DFT results

crystal	symmetry	method	remark	ΔHf [eV per atom]
C₂SiGe₅	Pm, #6	WC	doubtful: it includes the strain energy of another functional's geometry	0.4
Na₂CdSiSeS₃	Cm, #8	PBEsol	-	-0.9